orthorhombic ScNbRu₂ (Pmma, No. 51) / r2SCAN meta-GGA / interband ε2 (0.5 eV): 31 / interband ε2 (0.75 eV): 33 / interband ε2 (1 eV): 29 / interband ε2 (1.25 eV): 27 / interband ε2 (1.5 eV): 27 / interband ε2 (2 eV): 33